First-principles data

| Compound | Symmetry | Method | Average volume per atom [Å^3/atom] |
|---|---|---|---|
| Cu2Al3 | P-3m1 | EAM (force field) | 16 |